Simulation summary

crystal & system & functional & remark & result \\
\hline
O vacancy with added 2 F near the interface of SiO2 on Si0.75Ge0.25(001) strained to Si & 0.3 Å into the Si0.75Ge0.25 from interface 1 & HISS & one site in one model; includes a wider rearrangement of the stack; not checked against measurements & E$_{b}$ relative to 2 free F atoms (positive if bound), at fixed charge q = 0 9.91 eV; energy released on binding 2 free F atoms, E$_{F}$ = E$_{VBM}$ of Si$_{0.75}$Ge$_{0.25}$ 9.91 eV; energy to remove 2 F atoms to the free-atom limit, Fermi level at the Si$_{0.75}$Ge$_{0.25}$ midgap 9.91 eV; energy gained on binding 2 isolated fluorine atoms, Fermi level at the CBM of Si$_{0.75}$Ge$_{0.25}$ 9.91 eV \\
missing oxygen atom with 2 added fluorine atoms near the interface of SiO$_{2}$ with the polar faces of Al$_{0.25}$Ga$_{0.75}$N & 1.0 Å into the amorphous SiO2 from interface 1, the metal face, (0001), of Al0.25Ga0.75N against SiO2 & HSE06 & one site in one model; not checked against measurements & E$_{b}$ relative to 2 free F atoms (positive if bound), at fixed charge q = +1 8.82 eV; E$_{b}$ relative to 2 free F atoms (positive if bound), at fixed charge q = 0 11.39 eV; energy gained on binding 2 isolated fluorine atoms, Fermi level at the CBM of Al$_{0.25}$Ga$_{0.75}$N 11.39 eV \\